Computed values

compound	symmetry	case	method	calculated E_gap [eV]
Cu4Bi	I4/m	-	HSE12	0.00
MgGeP2O8	C2/m	under uniaxial strain of -1% in the [001] direction	DFT-HSE06	5.50
K2RbLaI6	R3	-	DFT-HSE06	4.82
BaCdIn3	I-4m2	under uniaxial strain of -1% in the [100] direction	HISS	0.00
CsNaCdS2	P3m1	-	DFT-r2SCAN	1.60
Sr3MgGe2	Pn-3m	-	DFT-PBEsol	0.00
Ba4Sb2O	I4mm	-	DFT-HSE06	1.19
anti-K2NiF4-type Ca4Bi2O	-	+3% shear, axes [100] and [001]	DFT-HSE06	1.42